{"formula": "LaAgW2O8", "sg": "C2/m", "xc": "r2SCAN meta-GGA", "average Bader charge of Ag [e]": 0.75, "average Bader charge of La [e]": 2.30, "average Bader charge of W [e]": 3.07, "average Bader charge of O [e]": -1.15}
{"formula": "monoclinic C4H12Cl2FeO4", "sg": "P21/c", "xc": "r²SCAN+rVV10", "average Bader charge of Fe [e]": 1.47, "average Bader charge of H [e]": 0.25, "average Bader charge of C [e]": 0.45, "average Bader charge of O [e]": -1.19, "average Bader charge of Cl [e]": -0.73}
{"formula": "triclinic C11H13N3O3", "sg": "P-1", "xc": "r²SCAN+rVV10", "average Bader charge of C [e]": 0.25, "average Bader charge of H [e]": 0.20, "average Bader charge of O [e]": -1.25, "average Bader charge of N [e]": -0.53}
{"formula": "GeV4Se8", "sg": "I-4m2", "xc": "r2SCAN meta-GGA", "average Bader charge of Ge [e]": 0.92, "average Bader charge of V [e]": 1.36, "average Bader charge of Se [e]": -0.79}
{"formula": "cubic La4MgSn12", "sg": "Im-3m", "xc": "r2SCAN meta-GGA", "average Bader charge of La [e]": 1.40, "average Bader charge of Mg [e]": 1.53, "average Bader charge of Sn [e]": -0.59}
{"formula": "Sr3YCr2O8", "sg": "P1", "xc": "r²SCAN+U", "average Bader charge of Sr [e]": 1.58, "average Bader charge of Y [e]": 2.20, "average Bader charge of Cr [e]": 1.95, "average Bader charge of O [e]": -1.36}
{"formula": "C8H10N16O5", "sg": "C2/c", "xc": "r²SCAN+rVV10", "average Bader charge of C [e]": 0.84, "average Bader charge of H [e]": 0.54, "average Bader charge of O [e]": -0.66, "average Bader charge of N [e]": -0.55}
{"formula": "monoclinic VOF3", "sg": "Cm", "xc": "r²SCAN+rVV10", "average Bader charge of V [e]": 2.46, "average Bader charge of O [e]": -0.73, "average Bader charge of F [e]": -0.58}